Simulation summary

Ga4Hf3Sn2O16 in No. 12 by DFT-r2SCAN → atomic volume 12 Å^3/atom